First-principles data

| crystal | system | theory | remark | O 1s binding energy shift without final-state effects, relative to the O average in the defect-free film [eV] | O 1s binding energy shift in the initial-state approximation, relative to the same atom without the defect [eV] |
|---|---|---|---|---|---|
| InGaZnO4 (amorphous, quench rate = 3 K/ps) | O atom (bonded to 3 In and 1 Ga; 3.90 Å from the defect) at interstitial H (charge -1; as a hydroxyl; nearest metals Ga at 2.4 Å, In at 2.5 Å, In at 2.8 Å, In at 3.2 Å and Zn at 3.3 Å) | DFT (r2SCAN) | not checked against measurements; a learned potential made the glass; it may ionize in a larger cell; metals trap two of the electrons, and in HSE06 such forms are almost never as stable as charge +1; includes a lasting rearrangement of the glass; without the cell's charged background, about 0.2 eV higher per unit of positive charge; with the core hole its sign may differ | -0.30 | -0.05 |